Calculated properties

Crystal  Space group  Case  Functional  Remark  Result
LaYPt8B2  P6/mmm  -  r²SCAN  -  net magnetization 0.00 Bohr magnetons per atom
hafnium diarsenide  Pnma  -  derived from the RPA on formation and cohesion (on r2SCAN's orbitals)  -  negative of the RPA specific enthalpy of formation 0.707 kJ/g
spinel zinc indate  Fd-3m  (100) surface plane  r²SCAN  may be polar  surface energy γ 1.53 J m-2
ordered TeBrCl  P1  -  r2SCAN+rVV10  -  volume per atom 31.3 A^3/atom